Computed values

Task: estimate the r2SCAN+U (on a learned potential's structures, which DFT didn't relax again where its forces were small, with any size correction from that potential's own relaxations) result for As8Fe7MnO32 (Pm, #6).
Answer: migration barrier for interstitial H along the easiest path 0.242 eV

Task: estimate the r2SCAN (on a learned potential's structures, which DFT didn't relax again where its forces were small, with any size correction from that potential's own relaxations) result for Sc2MoO6 (P42/mnm).
Answer: migration barrier for interstitial H along the easiest path 1.019 eV

Task: estimate the r2SCAN (on a learned potential's structures, which DFT didn't relax again where its forces were small, with any size correction from that potential's own relaxations) result for palmierite-type Ba3O8V2.
Answer: migration barrier for interstitial H along the easiest path 0.363 eV

Task: estimate the r2SCAN (on a learned potential's structures, which DFT didn't relax again where its forces were small, with any size correction from that potential's own relaxations) result for La2O5Re (I4/m, #87).
Answer: migration barrier for interstitial H along the easiest path 0.304 eV

Task: estimate the r2SCAN (on a learned potential's structures, which DFT didn't relax again where its forces were small, with any size correction from that potential's own relaxations) result for Gd2O9W2 (P2_1/c, #14).
Answer: migration barrier for interstitial H along the easiest path 0.895 eV

Q: What does r2SCAN (on a learned potential's structures, which DFT didn't relax again where its forces were small, with any size correction from that potential's own relaxations) give for Hf2TiN3 (I4/mmm) (ion: H, by: interstitial, directions: 1)?
A: The migration barrier for interstitial H along the easiest path is 1.12 eV.

Task: estimate the r2SCAN+U (on a learned potential's structures, which DFT didn't relax again where its forces were small, with any size correction from that potential's own relaxations) result for Magnéli phase O11V6.
Answer: migration barrier for interstitial H along the easiest path 1.113 eV

Task: estimate the r2SCAN+U (on a learned potential's structures, which DFT didn't relax again where its forces were small, with any size correction from that potential's own relaxations) result for O2V(B) (C2/m, #12).
Answer: migration barrier for interstitial H along the easiest path 0.881 eV